[r²SCAN+rVV10//rev-vdW-DF2] CH2C(C)CH* on Ru(0001) (remark: the same calculation in rev-vdW-DF2 missed its lab check): formation energy (against CH4(g) and H2(g)) = 4.31 eV
[RPBE//rev-vdW-DF2] Mo(CO)* on Mo(321) (remark: the same calculation in rev-vdW-DF2 missed its lab check): formation energy (against Mo(s), CH4(g), H2O(g) and H2(g)) = 1.56 eV